Simulation summary

We ran GGA-PBEsol on TiZnCu2S4 [I-42m] (remark: doubtful) and found that its hole mass (harmonic mean over directions) is 2.996 m_e.
We ran GGA-PBEsol on ordered In0.25Ga0.25Al0.5N [P3m1] (under uniaxial strain of +1% in the [1-100] direction) and found that its hole mass (harmonic mean over directions) is 0.664 m_e, its energy relative to the unstrained cell is 0.876 meV/atom and its uniaxial stress, positive in tension is 2.483 GPa.
When GaTaO4 [Cmc21] (+2% biaxial strain in the (010) plane, other dimensions held) is calculated with GGA-PBE (remark: doubtful), the hole mass (harmonic mean over directions) is 1.524 m_e.
When ordered Sr0.5Ca0.5SnO3 [P4/mmm] is calculated with mBJ (remark: doubtful), the hole mass (harmonic mean over directions) is 1.197 m_e.
When LaYSiGeO7 [P1] (+3.6% (010) biaxial strain) is calculated with GGA-PBE, the hole mass (harmonic mean over directions) is 2.821 m_e.
We ran r2SCAN+SOC on YB3O6 [Ibam] and found that its hole mass (harmonic mean over directions) is 2.279 m_e.
When TiSnPb2S6 [Amm2] (at a pressure of 1 GPa) is calculated with GGA-PBEsol (remark: doubtful), the hole mass (harmonic mean over directions) is 0.681 m_e.
We ran GGA-PBEsol on ordered LiTa0.5Nb0.5O3 [R-3] (+4.5% (0001) biaxial strain) (remark: doubtful) and found that its hole mass (harmonic mean over directions) is 2.145 m_e.